We ran r²SCAN+rVV10 on Pca2₁ HfO2 with 6.25% La on cation sites, compensated by vacancies on 1.56% of O sites (film orientation (001), 0% biaxial strain, Hf30La2O63 simulation cell, one quasi-random structure) and found that its mean Bader net atomic charge on lanthanum is 2.14 e, its mean Bader net atomic charge on hafnium is 2.72 e and its mean Bader net atomic charge on oxygen is -1.37 e. When monoclinic (P21/c) Hf0.25Zr0.75O2 with La on 6.25% of the cation sites and compensating vacancies on 1.56% of the O sites (stress-free, one quasi-random Zr23Hf7La2O63 cell) is calculated with r²SCAN+rVV10, the mean Bader net atomic charge on lanthanum is 2.14 e, the mean Bader net atomic charge on zirconium is 2.68 e, the mean Bader net atomic charge on hafnium is 2.72 e and the mean Bader net atomic charge on oxygen is -1.35 e.